Calculated properties

Crystal, Theory, Remark, "ΔG_rxn (400 °C, each gas at 1 bar) [eV]"
"reaction of Ni(PF3)4(g) with 2 SiHCl3(g) and 2 H2(g) to give NiSi2(s), 4 PF3(g) and 6 HCl(g)", optB88-vdW//rev-vdW-DF2, "this method missed its lab check, putting depositions too far uphill", 0.38